DFT results

Crystal & Symmetry & Case & Method & Remark & Result \\
\hline
Zn$_{8}$Se$_{7}$S(110) slab & F$\bar{4}$3m, no. 216 & Zn$_{4}$Se$_{3}$S termination above Zn$_{4}$Se$_{4}$ and, on the other side, Zn$_{4}$Se$_{4}$ termination above Zn$_{4}$Se$_{3}$S & r2SCAN meta-GGA & - & mean surface energy 0.43 J/m²; mean tensile surface stress averaged over directions 0.3 N/m \\
calcium gallium oxide Ca$_{5}$Ga$_{6}$O$_{14}$ & Cmc2$_{1}$, no. 36 & (100)-oriented surface, CaGa$_{2}$O$_{4}$ termination above 2 O, from the bulk band edges & r2SCAN meta-GGA & - & ionization potential 7.06 eV \\
Ca5Si2N6 & C2/m & N vacancy, site 4i at 0.36 0 0.07 & r2SCAN with HSE06 band edges & further charges may be stable & transition level above valence band (+3/+2) 0.52 eV; transition level below conduction band (+3/+2) 3.20 eV; transition level above valence band (+2/+1) 0.87 eV; transition level below conduction band (+2/+1) 2.85 eV; transition level above valence band (+1/-1) 2.49 eV; transition level below conduction band (+1/-1) 1.23 eV \\
Ba$_{3}$MgGeN$_{4}$(011) slab & Pnna, no. 52 & Ge termination above BaN, from the bulk band edges & HSE06 hybrid DFT & - & ionization potential 3.63 eV \\
3R-AgNiO$_{2}$ & - & - & r2SCAN meta-GGA & - & calculated whole band gap of the insulating spin 1.57 eV \\
Y2Se3 & Fddd & manganese-on-yttrium substitution, on the 16g position, fractional coordinates 0.12, 0.12, 0.04 & r2SCAN+rVV10 with HSE06 band edges & - & unpaired electrons (charge +1) 3; unpaired electrons (charge 0) 4; unpaired electrons (charge -1) 5 \\
In2Te2S & Imm2 & (130) surface, ending in In over Te, from the bulk band edges & r2SCAN+rVV10 & - & electron affinity 4.85 eV \\
ZrMn$_{4}$Al$_{8}$ intermetallic & I4/mmm, no. 139 & - & r2SCAN meta-GGA & - & volume 14.9 Å³ per atom \\
InSbS & C2/m, no. 12 & - & r2SCAN+rVV10 & - & nearest neighbours (In–S) 2.55 Å; nearest neighbours (In–Sb) 2.78 Å \\
Pb0.629Ge0.371Te & Fm-3m & random alloy & r2SCAN+rVV10 & The cell didn't keep the structure that is given, since the atoms of one kind of site moved 0.13 Å together, so its values are those of a distorted form & volume 32.0 Å³ per atom \\
strontium tungsten nitride Sr$_{3}$WN$_{4}$ & Pmn2$_{1}$, no. 31 & W$_{N}$ center, site 4b at 0.2 0.69 0.55 & HSE06 hybrid DFT & further charges may be stable & transition level above valence band (+2/+1) 1.24 eV; transition level below conduction band (+2/+1) 1.89 eV; transition level above valence band (+1/0) 2.30 eV; transition level below conduction band (+1/0) 0.83 eV \\
half-Heusler HfCoSb & - & C$_{Sb}$ center & r2SCAN with HSE06 band edges & - & transition level above valence band (+1/0) 0.18 eV; transition level below conduction band (+1/0) 1.30 eV; transition level above valence band (0/-1) 0.40 eV; transition level below conduction band (0/-1) 1.08 eV \\